First-principles data

- CuAsSe [Pnma, #62]: r2SCAN copper electric field gradient (V_zz) 2.85 ×10²¹ V/m², asymmetry parameter of the electric field gradient at Cu 0.49, Cu quadrupolar coupling magnitude 15.1 MHz, position of the highest-frequency peak in the copper NQR spectrum 7.87 MHz, arsenic electric field gradient (V_zz) -17.5 ×10²¹ V/m², asymmetry parameter of the electric field gradient at As 0.28